DFT results

formula & symmetry & case & method & remark & result \\
\hline
PtNbTa₂ & P4/mmm & - & r²SCAN+SOC & - & energy of formation -0.37 eV per atom \\
PtNiMoTa & Pmmm & - & r²SCAN & without LO-TO splitting & top optical phonon 231 cm⁻¹ \\
Ir₆CoFe₂ & P3̄1m & +4.5% biaxial strain in the (0001) plane, other dimensions held & GGA-PBEsol & without LO-TO splitting & top optical phonon 256 cm⁻¹ \\
MgLa2 & Cmcm & -1% biaxial strain in the (001) plane & SevenNet-l3i5 (machine-learned potential) & without LO-TO splitting & top optical phonon 180 cm⁻¹ \\